Simulation summary

V2MoMnB4 in Pmm2
functional: r2SCAN meta-GGA
electrons per atom (filled shells, V 3d): 3.9
band centre from the Fermi level (filled shells, V 3d): -2.65 eV
electrons per atom (filled shells, Mo 4d): 5.2
band centre from the Fermi level (filled shells, Mo 4d): -3.66 eV
electrons per atom (filled shells, Mn 3d): 5.7
band centre from the Fermi level (filled shells, Mn 3d): -2.76 eV

Zr$_2$CoRhAs$_2$ in Pm
functional: r2SCAN meta-GGA
electrons per atom (filled shells, Zr 4d): 3.0
band centre from the valence band top (filled shells, Zr 4d): -2.33 eV
electrons per atom (filled shells, Co 3d): 8.0
band centre from the valence band top (filled shells, Co 3d): -1.41 eV
electrons per atom (filled shells, Rh 4d): 8.3
band centre from the valence band top (filled shells, Rh 4d): -2.81 eV

Pt8As in I4/mmm
functional: r2SCAN meta-GGA
electrons per atom (filled shells, Pt 5d): 8.9
band centre from the Fermi level (filled shells, Pt 5d): -3.34 eV
electrons per atom (filled shells, As 4s): 1.8
band centre from the Fermi level (filled shells, As 4s): -11.12 eV
electrons per atom (filled shells, As 4p): 3.1
band centre from the Fermi level (filled shells, As 4p): -5.68 eV

PdPtBi$_6$ in R$\bar{3}$
functional: r2SCAN+rVV10
electrons per atom (filled shells, Bi 6p): 3.1
band centre from the Fermi level (filled shells, Bi 6p): -2.87 eV

Li$_2$MnSiO$_4$ in Pmn2$_1$
functional: r2SCAN+U
electrons per atom (filled shells, Mn 3d): 5.2
band centre from the valence band top (filled shells, Mn 3d): -1.94 eV
electrons per atom (filled shells, Si 3p): 0.9
band centre from the valence band top (filled shells, Si 3p): -4.75 eV
electrons per atom (filled shells, O 2p): 5.3
band centre from the valence band top (filled shells, O 2p): -3.19 eV

Ba$_2$YAg$_3$Bi$_4$ in P$\bar{4}$m2
functional: r2SCAN+rVV10
electrons per atom (filled shells, Ba 5p): 6.0
band centre from the Fermi level (filled shells, Ba 5p): -14.66 eV
electrons per atom (filled shells, Y 4d): 2.1
band centre from the Fermi level (filled shells, Y 4d): -2.58 eV
electrons per atom (filled shells, Ag 4d): 9.8
band centre from the Fermi level (filled shells, Ag 4d): -5.34 eV

Tl4OBrCl in P21/m
functional: r2SCAN+rVV10
electrons per atom (filled shells, Tl 6s): 1.7
band centre from the valence band top (filled shells, Tl 6s): -3.75 eV
electrons per atom (filled shells, Tl 6p): 0.8
band centre from the valence band top (filled shells, Tl 6p): -2.59 eV
electrons per atom (filled shells, O 2p): 4.9
band centre from the valence band top (filled shells, O 2p): -1.89 eV

Cs$_2$H$_2$Cl$_3$F in Fmm2
functional: r2SCAN+rVV10
electrons per atom (filled shells, Cs 5p): 6.0
band centre from the valence band top (filled shells, Cs 5p): -6.17 eV
electrons per atom (filled shells, H 1s): 0.4
band centre from the valence band top (filled shells, H 1s): -5.46 eV
electrons per atom (filled shells, Cl 3p): 5.6
band centre from the valence band top (filled shells, Cl 3p): -1.01 eV

RaPdO$_3$ in P6$_3$/mmc
functional: r2SCAN meta-GGA
electrons per atom (filled shells, Pd 4d): 7.9
band centre from the valence band top (filled shells, Pd 4d): -3.98 eV
electrons per atom (filled shells, O 2p): 5.0
band centre from the valence band top (filled shells, O 2p): -2.74 eV

TiRu$_3$P$_2$ in Pmc2$_1$
functional: r2SCAN meta-GGA
electrons per atom (filled shells, Ti 3d): 2.9
band centre from the Fermi level (filled shells, Ti 3d): -2.46 eV
electrons per atom (filled shells, Ru 4d): 7.2
band centre from the Fermi level (filled shells, Ru 4d): -3.10 eV
electrons per atom (filled shells, P 3p): 3.4
band centre from the Fermi level (filled shells, P 3p): -5.62 eV

Mg$_3$Pt$_4$In$_4$ in Immm
functional: r2SCAN meta-GGA
electrons per atom (filled shells, Pt 5d): 9.2
band centre from the Fermi level (filled shells, Pt 5d): -3.36 eV
electrons per atom (filled shells, In 5s): 1.2
band centre from the Fermi level (filled shells, In 5s): -5.85 eV
electrons per atom (filled shells, In 5p): 2.2
band centre from the Fermi level (filled shells, In 5p): -3.82 eV

Y$_2$SiO$_4$(CO$_3$) in P$\bar{1}$
functional: r2SCAN meta-GGA
electrons per atom (filled shells, O 2p): 4.9
band centre from the valence band top (filled shells, O 2p): -2.73 eV

Ru$_2$WGa in Fm$\bar{3}$m
functional: r2SCAN meta-GGA
electrons per atom (filled shells, Ga 4p): 2.3
band centre from the Fermi level (filled shells, Ga 4p): -4.94 eV

Zr$_4$SnSbN$_2$ in P$\bar{6}$m2
functional: r2SCAN meta-GGA
electrons per atom (filled shells, Zr 4d): 2.9
band centre from the Fermi level (filled shells, Zr 4d): -3.01 eV
electrons per atom (filled shells, Sn 5s): 1.4
band centre from the Fermi level (filled shells, Sn 5s): -7.83 eV
electrons per atom (filled shells, Sn 5p): 2.8
band centre from the Fermi level (filled shells, Sn 5p): -3.11 eV

MnNp$_2$N$_3$ in Immm
functional: r2SCAN meta-GGA
electrons per atom (filled shells, N 2p): 3.9
band centre from the Fermi level (filled shells, N 2p): -3.93 eV

Cd2As3I in C2/c
functional: r2SCAN+rVV10
electrons per atom (filled shells, Cd 4d): 10
band centre from the valence band top (filled shells, Cd 4d): -8.50 eV
electrons per atom (filled shells, As 4s): 1.7
band centre from the valence band top (filled shells, As 4s): -10.65 eV
electrons per atom (filled shells, As 4p): 3.7
electrons per atom (filled shells, I 5p): 5.6

RbAg$_3$HfSe$_4$ in P$\bar{4}$3m
functional: r2SCAN+rVV10
electrons per atom (filled shells, Rb 4p): 6.0
band centre from the valence band top (filled shells, Rb 4p): -10.60 eV
electrons per atom (filled shells, Ag 4d): 9.8
band centre from the valence band top (filled shells, Ag 4d): -3.31 eV
electrons per atom (filled shells, Hf 5d): 2.9
electrons per atom (filled shells, Se 4p): 4.8

Sc$_2$Au$_2$Ga in P4/mbm
functional: r2SCAN meta-GGA
electrons per atom (filled shells, Ga 4p): 2.6
band centre from the Fermi level (filled shells, Ga 4p): -2.57 eV

UOBr$_4$ in I4/m
functional: r2SCAN+rVV10
electrons per atom (filled shells, U 6d): 1.9
band centre from the valence band top (filled shells, U 6d): -2.86 eV
electrons per atom (filled shells, U 5f): 2.6
band centre from the valence band top (filled shells, U 5f): -1.72 eV
electrons per atom (filled shells, O 2p): 4.3
band centre from the valence band top (filled shells, O 2p): -3.78 eV

ThRhSb in F-43m
functional: r2SCAN+rVV10
electrons per atom (filled shells, Th 6d): 2.8
band centre from the valence band top (filled shells, Th 6d): -2.19 eV
electrons per atom (filled shells, Th 5f): 0.5
band centre from the valence band top (filled shells, Th 5f): -1.99 eV
electrons per atom (filled shells, Rh 4d): 8.3
band centre from the valence band top (filled shells, Rh 4d): -2.21 eV

Sr$_2$TlSi$_2$ in Cmmm
functional: r2SCAN meta-GGA
electrons per atom (filled shells, Tl 6s): 1.7
band centre from the Fermi level (filled shells, Tl 6s): -6.34 eV
electrons per atom (filled shells, Tl 6p): 2.3
band centre from the Fermi level (filled shells, Tl 6p): -1.41 eV
electrons per atom (filled shells, Si 3p): 3.3
band centre from the Fermi level (filled shells, Si 3p): -2.68 eV

CsYSn₂Cl₈ (cesium yttrium tin chloride) in #2
functional: r2SCAN+rVV10
electrons per atom (filled shells, Cl 3p): 5.5
band centre from the valence band top (filled shells, Cl 3p): -2.15 eV

MnBr$_2$·2H$_2$O in C2/m
functional: r2SCAN+U+rVV10
electrons per atom (filled shells, Br 4p): 5.6
band centre from the valence band top (filled shells, Br 4p): -1.81 eV

La2Cu4AgGe3 in P-4m2
functional: r2SCAN meta-GGA
electrons per atom (filled shells, Ag 4d): 9.8
band centre from the Fermi level (filled shells, Ag 4d): -5.43 eV
electrons per atom (filled shells, Ge 4s): 1.5
band centre from the Fermi level (filled shells, Ge 4s): -8.73 eV
electrons per atom (filled shells, Ge 4p): 3.3
band centre from the Fermi level (filled shells, Ge 4p): -2.79 eV